Calculated properties

crystal, space group, method, remark, "CH4 dissociation final-state energy E_FS (adjacent fragments, ML potential energies and geometries) [eV]"
triclinic WTe3O12(110) surface, P-1, "PET-MAD, on structures that it relaxed and DFT didn't", "on (110), nearest to O and Te", -2.34